First-principles data

formula & space group & case & theory & remark & result \\
\hline
Be3ZnS2Se2 (11-20) & R3m & thickness t = 5.4 Å & PBE+U & doubtful: it includes the strain energy of another functional's geometry & surface energy per unit area 0.4 J/m^2 \\
CrSBr & Pmmn & sheet, 2 layers & rev-vdW-DF2 & - & ionisation energy 5.9 eV \\